At the EAM (force field) level, hexagonal Zr3Co2Cu3 intermetallic (P-62m, hexagonal) (remark: doubtful: it relaxed to a cell whose proportions differ from the given one's by over 8%) shows a Hill shear modulus of 43.18 GPa, an isotropic Young's modulus in the Voigt–Reuss–Hill (VRH) scheme of 117.2 GPa, an elastic stiffness coefficient c11 of 177.5 GPa, an elastic stiffness coefficient c12 of 92.92 GPa, an elastic stiffness coefficient c13 of 133.6 GPa and an elastic stiffness coefficient c33 of 165.9 GPa. At the GGA-PBEsol level, monoclinic gallium aluminum nitride (Ga2Al3N5) (C2/m, monoclinic) shows a Hill shear modulus of 190.1 GPa, an isotropic Young's modulus in the Voigt–Reuss–Hill (VRH) scheme of 455.5 GPa, a Poisson's ratio νH in the Hill approximation of 0.198, a longitudinal wave velocity of the polycrystalline aggregate of 9.566 km/s and a vt (polycrystal) of 5.870 km/s. At the MACE-MPA-0 (machine-learned potential) level, Zr4TiMn7V4 (I4mm) shows a Hill shear modulus of 40.01 GPa, an isotropic Young's modulus in the Voigt–Reuss–Hill (VRH) scheme of 108.2 GPa, a highest zone-center phonon frequency of the computed cell of 234.9 cm^-1, an excess enthalpy over a mechanical mixture of P4/mmm ZrTi2V and P4/mmm ZrMn2V of 24.09 meV/atom, a Poisson's ratio νH in the Hill approximation of 0.353 and a longitudinal wave velocity of the polycrystalline aggregate of 4.934 km/s. According to PET-OMAD-S (machine-learned potential), monoclinic Mg2Hg2Se3S (Pm, monoclinic) has a Hill shear modulus of 13.31 GPa, an isotropic Young's modulus in the Voigt–Reuss–Hill (VRH) scheme of 36.61 GPa, a highest zone-center phonon frequency of the computed cell of 328.5 cm^-1, an excess enthalpy over a mechanical mixture of Pmn21 MgHgSe2 and Pmn21 MgHgS2 of 15.31 meV/atom, a Poisson's ratio νH in the Hill approximation of 0.375 and a longitudinal wave velocity of the polycrystalline aggregate of 3.442 km/s.